First-principles data

Q: What does PBEsol+DMFT give for a (1 1 0)-oriented IrMnSnTi surface (space group #216) (6.5 Å film)?
A: The maximum long-time d-shell magnetic moment in the paramagnetic phase is 3.705 Bohr magnetons and the max. d-shell μ_inst is 3.804 Bohr magnetons.

Task: estimate the PBEsol+DMFT result for MoN6Sc5 (space group #12).
Answer: maximum long-time d-shell magnetic moment in the paramagnetic phase 0.913 Bohr magnetons and max. d-shell μ_inst 1.899 Bohr magnetons